First-principles data

Formula & Symmetry & Functional & Formation energy [eV per atom] & observed \\
\hline
CuMg$_{4}$Tl$_{5}$ & P4/m & DFT-r2SCAN & 0.02 & - \\
Al$_{8}$Mo$_{3}$ & C2/m & DFT-r2SCAN & -0.37 & - \\
Hf2ZrHgB4 & P-6m2 & DFT-r2SCAN & -0.83 & - \\
Al$_{7}$LiN$_{10}$Si$_{2}$ & P2$_{1}$ & DFT-r2SCAN & -1.52 & - \\
Na$_{2}$PdCl$_{4}$ (disodium tetrachloropalladate) & P4/m & DFT-PBEsol & -1.28 & - \\
MnNiO$_{6}$Pb$_{2}$ & R3 & r2SCAN+U & -1.33 & - \\
MgCu2-type Al$_{2}$Sc & - & DFT-r2SCAN & -0.53 & formation enthalpy -141.6 kJ/mol (reaction calorimetry) \\
FeF$_{2}$ (iron difluoride) & Pbca & r2SCAN+U & -2.48 & FeF2 (P42/mnm): formation enthalpy -703 kJ/mol (298 K) \\
LiSc2Tc & Fm-3m & DFT-r2SCAN & -0.08 & - \\
OsZr$_{5}$ & C2/m & r2SCAN+rVV10 & -0.17 & - \\
NaCu2SbS4 & I-42m & DFT-r2SCAN & -0.49 & - \\
TlPSe2S & Immm & DFT-r2SCAN & -0.32 & - \\